Computed values

Within r²SCAN, hexagonal Sc3SbN2 [P6_3/mmc] is found to have a field gradient Vzz (Sb) of -28.1 ×10²¹ V/m², a field gradient's asymmetry (Sb) of 0.00, a quadrupole coupling size (Sb) of 369 MHz, a highest NQR line (Sb) of 111 MHz, a field gradient Vzz (N) of 0.27 ×10²¹ V/m² and a field gradient's asymmetry (N) of 0.00.